Calculated properties

| Formula | Symmetry | Case | Method | Remark | Result |
|---|---|---|---|---|---|
| fragmentation of surface-bound Al(CH$_{3}$CH(CH$_{2}$)CH$_{3}$)(Cp) into the adsorbates Al(Cp) and CH$_{3}$CH(CH$_{2}$)CH$_{3}$ on CoAl(110) terminated by aluminum and cobalt | - | - | harmonic transition-state theory on rev-vdW-DF2 | this method missed its lab check on barriers; the program warned about an electronic state; a much lower path may exist | log10 of the forward rate constant in s⁻¹ (200 °C) -2.6; log10 of the forward rate constant in s⁻¹ (300 °C) 0.3; log10 of the forward rate constant in s⁻¹ (400 °C) 2.4 |
| Gd-substituted polar orthorhombic ZrO$_{2}$ with Gd on 6.25% of cation sites and 1.56% of the O sites vacant to compensate it | - | (001) thin film under -3% biaxial strain, one quasirandom Zr$_{30}$Gd$_{2}$O$_{63}$ supercell | r²SCAN+rVV10 | - | volume per cation site 33.04 Å³; mean polar displacement of the anions from their fluorite sites 0.263 Å; mean in-plane stress (positive if tensile) -14.2 GPa |
| CoCp2 adsorbed on hydroxylated hexagonal La2O3(0001), with 10.0 OH per nm² | - | coverage 0.83 per nm², intact | r²SCAN+rVV10 | one of several forms of this termination; the surface is metastable, as it has a lower form | net Bader charge on the adsorbate -0.02 e; vacuum level shift on adsorption -0.11 eV; magnitude of the adsorbate's Hirshfeld spin moment 0.98 μB |
| the reaction CF3C(O)CC(CF3)O* → CF2C(O)CC(CF3)O* + F* on Al-terminated θ-CuAl2(001) | - | - | optB88-vdW//rev-vdW-DF2 | not checked against measurements | reaction energy (each species adsorbed separately) -1.75 eV |
| bond scission of adsorbed CH$_{3}$CHCH that gives CH$_{3}$CCH* and H* on ruthenium (10$\bar{1}$1) | - | - | rev-vdW-DF2 | - | C-H distance in the transition state (breaking bond) 1.44 Å; magnitude of the transition state's imaginary frequency (rigid slab) 749 cm-1; net Bader charge on the adsorbate in the transition state -0.51 e; zero-point correction to the forward barrier -0.14 eV |
| a-Si$_{3}$N$_{4}$ surface bearing 4.3 NH$_{2}$ groups and 4.3 NH groups per nm² | - | MoCl5 adsorbed on a full inhibitor layer of hexafluoroacetylacetone (enol) (bound by Hhfac + NH2* → C5HO2F6* + NH3; 1.7 per nm²), A = 1.16 nm² per cell | HSE06-D3(BJ)//r²SCAN+rVV10 | not checked against measurements; its electronic state is in doubt; one patch of a glass that a learned potential made; the slab has a lower form | molecular adsorption energy (negative if bound) -0.51 eV |
| dissociation of SiClN(CH$_{3}$)$_{2}$* into SiN(CH$_{3}$)$_{2}$* and Cl* on the Si-terminated TiSi(210) surface (lattice parameters b < c < a) | - | - | r²SCAN+rVV10//rev-vdW-DF2 | the same calculation in rev-vdW-DF2 missed its lab check | activation barrier from the adsorbed reactant 0.25 eV |
| wurtzite aluminum nitride | P6$_{3}$mc, No. 186 | Al-site P (P$_{\mathrm{Al}}$), charge 0, atom: N with 1 P at 1.78 Å and 3 Al at 1.91 to 1.97 Å, 1.8 Å from the defect | HSE06 ΔSCF on r²SCAN geometries | such values missed their lab check | core-level N 1s binding-energy shift (relative to the perfect crystal) 0.94 eV |
| the transition state of the gas-phase abstraction Ru(EtCp)2 + H → Ru(cyclo[C(CH2CH2)CHCHCHCH])(EtCp) + H2 | - | doublet path | ωB97X-D3(BJ) | - | magnitude of the imaginary frequency 1403 cm-1; total Hirshfeld charge on the first reactant's atoms 0.04 e; net spin population on the first reactant's atoms 0.61 |
| 1,3-dimethylimidazol-2-ylidene adsorbed on amorphous SiO2 with 4.1 F per nm² | - | molecularly adsorbed at 0.69 per nm² | r²SCAN+rVV10 | not checked against measurements; one small patch, and a learned potential made the glass; the surface is metastable, as it has a lower form | adsorption energy (negative if bound) -1.57 eV |
| gas-phase reaction Al(Me-amd)3 → Al(Me-amd)2 + Me-amd | - | Me-amd: N,N'-dimethylacetamidinato | PBE0-D3(BJ) | not checked against measurements | bond dissociation enthalpy at 298 K 440.0 kJ/mol; reaction entropy at 298 K and 1 bar 195 J/(mol K) |
| gas-phase dissociative ionization e⁻ + SiMe2(OtBu) → SiMe2⁺ + OtBu + 2 e⁻ | - | - | B2GP-PLYP-D3(BJ)//ωB97X-D3(BJ) | not checked against measurements | thermochemical threshold energy at 0 K 11.55 eV |
| a-HfO$_{2}$ slab with 6.7 surface OH per nm² | - | reaction O-[C6H15Si]* + HfCp(NMe2)3 → O-Hf(C5H5)(NMe2)2* + [C6H15Si]NMe2 (HfCp(NMe2)3 = (cyclopentadienyl)tris(dimethylamido)hafnium) at a full inhibitor layer of butyl(dimethylamino)dimethylsilane (bound by SiMe2(nBu)(NMe2) + H* → SiC6H15* + C2H7N; 2.5 per nm²), A = 1.19 nm² per cell | HSE06-D3(BJ)//r²SCAN+rVV10 | not checked against measurements; from a constrained structure, not a true saddle; one patch of a glass that a learned potential made | transition-state energy (relative to the separated reactants) 3.69 eV; activation barrier (from the adsorbed state) 4.51 eV |
| Al(CH$_{3}$)I surface species on an Al$_{3}$Ta(110) slab with aluminum termination | - | - | r²SCAN+rVV10//rev-vdW-DF2 | the same calculation in rev-vdW-DF2 missed its lab check | formation energy (against Al(s), CH4(g), HI(g) and H2(g)) -1.52 eV |
| atomic Sc adsorbed on Al/Sc-terminated Al3Sc(111) precovered with 13.8 Al per nm² | - | in-plane cell area 1.16 nm² | optB88-vdW//rev-vdW-DF2 | the same calculation in rev-vdW-DF2 missed its lab check on clean surfaces | formation energy (against Sc(s)) 0.68 eV; change in adsorption energy from the clean surface (positive if weaker) 0.23 eV |
| zinc telluride | F$\bar{4}$3m, No. 216 | Li in an interstitial site at the intrinsic (111) stacking fault, charge state +1 | PBEsol on r²SCAN geometries | not checked against measurements | segregation energy (on the lowest site in the fault, negative if bound, from the side of the polar fault on which the guest's energy is lower) -0.022 eV |
| gaseous ScFCl2 | - | name: dichlorofluoroscandium | B2GP-PLYP-D3(BJ)//ωB97X-D3(BJ) | not checked against measurements | vertical ionization energy 11.71 eV; adiabatic ionization energy 10.94 eV; vertical electron affinity 1.29 eV; adiabatic electron affinity 1.51 eV; anion vertical detachment energy 1.77 eV |
| bulk crystalline ZrF$_{4}$ | C2/c | etch reaction ZrF4(s) + 3 C2H6(g) → ZrF(C2H5)3(g) + 3 HF(g) | rev-vdW-DF2//r²SCAN+rVV10 | only r2SCAN+rVV10 has a lab check's verdict | overall reaction energy per atom removed 9.35 eV |
| magnesium oxide | Fm$\bar{3}$m, No. 225 | Mg-site Na (Na$_{\mathrm{Mg}}$), -1 charge state, 1 × 10²⁰ defects per cm³, excluding phonon scattering by free carriers | HSE06 (partly with r²SCAN force constants) + T-matrix and Boltzmann transport | the same calculation in r2SCAN missed its lab check on dopants that give free carriers | mean phonon-defect scattering rate from the mass change alone (2 THz) 0.00027 ns⁻¹; mean phonon-defect scattering rate from the mass change alone (3 THz) 0.0015 ns⁻¹; mean phonon-defect scattering rate from the mass change alone (4 THz) 0.0051 ns⁻¹; mean phonon-defect scattering rate from the mass change alone (6 THz) 0.037 ns⁻¹; mean phonon-defect scattering rate from the mass change alone (8 THz) 0.36 ns⁻¹; mean phonon-defect scattering rate from the mass change alone (12 THz) 0.38 ns⁻¹ |
| amorphous Al2O3 | - | reaction Al-O + HBr → Al-Br + H-O of one molecule with one Al-O bond, at one 1.77 Å bond picked for a low transition state, with the attacked Al bonded to 4 O, and the leaving O to 3 Al at angles of 91° and 138° to the bond | PBE0-D3(BJ) on r²SCAN+rVV10 geometries | a learned potential made the glass | computed gap of the cell at Γ (before the molecule comes) 6.23 eV |
| gas-phase dissociative ionization e⁻ + HfMeF3 → HfF3⁺ + CH3 + 2 e⁻ | - | - | B2GP-PLYP-D3(BJ)//ωB97X-D3(BJ) | not checked against measurements | thermochemical threshold energy at 0 K 11.46 eV |
| h-BN-like ZnO with 16.7% Mg substitution on the cation sublattice, layers constrained to be planar | - | epitaxial constraint: wurtzite-phase (0001), biaxial strain 0%, single quasirandom configuration, Zn$_{40}$Mg$_{8}$O$_{48}$ | DFT-PBEsol | not checked against measurements | energy relative to the wurtzite film 221.4 meV per formula unit |
| hafnium silicate | I4$_{1}$/amd, No. 141 | vacant O site (Va$_{\mathrm{O}}$), spin state with total moment 1 μB for defect charge -1 and 0 μB for defect charge -2 | DFT-r2SCAN | one charge is never the lowest (negative U); the spin is unsure; a lower electronic state was found; this method missed its lab check | transition level above valence band (-1/-2) 5.47 eV; transition level below conduction band (-1/-2) 0.52 eV |
| rutile TiO2 with 2 Zr for Ti in 8 formula units | - | one quasi-random cell, stress-free, space group P1 | DFT (LDA) | not checked against measurements | computed band gap 2.09 eV |